CoRhAgCu (P1); LDA (remark: doubtful: it includes the strain energy of another functional's geometry); ΔE_mix vs. Cm Co2AgCu and Cm Rh2AgCu 1.075 meV per atom